Simulation summary

SCAN predicts that N replacing O (next to 1 Hf and 2 Zr) in orthorhombic HfZr2TiO8 (Cmmm, #65) (1/16 substitution) has a net spin magnetic moment per cell of 1 μ_B and a maximum local spin moment of 0.538 μ_B. DFT (PBE) predicts that a neutral N interstitial in rhombohedral zinc silicon nitride (R3m, #160) (28-atom simulation cell, with respect to the elemental phases) has an E_form of 2.58 eV.